First-principles data

## NbVCO (R3m), (11-20) surface, 4.6 Å film
r2SCAN results
electronic density of states near the Fermi level (within about 0.2 eV): 0.470 states/eV per atom

## PtNiGeSi (P21/m), (010)-oriented surface, 7.2 Å thick
PBE results
electronic density of states near the Fermi level (within about 0.2 eV): 0.553 states/eV per atom